r²SCAN+rVV10 run on HgInGaSe4 (I-4) finished: mean Bader basin volume (Hg) = 26.1 Å³, mean Bader basin volume (In) = 20.8 Å³, mean Bader basin volume (Ga) = 14.6 Å³, mean Bader basin volume (Se) = 31.4 Å³